DFT (r2SCAN) gives Ba2MnO4 in #139 a calculated minimum direct band gap of 0.75 eV.
r2SCAN+rVV10 predicts that ScSn3 in #221 has a net spin moment of 0.00 μB per atom.
r2SCAN+rVV10 gives the (210) facet of ordered Hg0.5Cd0.5Te in #115 an E_surf of 0.35 J/m^2.
DFT (r2SCAN) gives the (061) facet of Nd2CuSn6 in #65 an E_surf of 0.88 J/m^2.
DFT (r2SCAN) gives SrMg2Ga2N4 in #8 a volume per atom of 12.8 Å³ per atom.
r2SCAN+rVV10 gives Ho5BeS4 in #87 a formation energy per atom of -1.88 eV atom⁻¹.
DFT (r2SCAN) gives HfZrN in #156 a calculated density of 9.85 g/cm3, an energy relative to competing phases of 21 meV atom⁻¹, an atomisation energy per atom of 6.99 eV atom⁻¹ and an electronic density of states at the Fermi level N(EF) of 0.86 per eV per atom.
B3LYP gives Cu8HfSn3S12 in #1 a net spin moment of 0.00 μB per atom.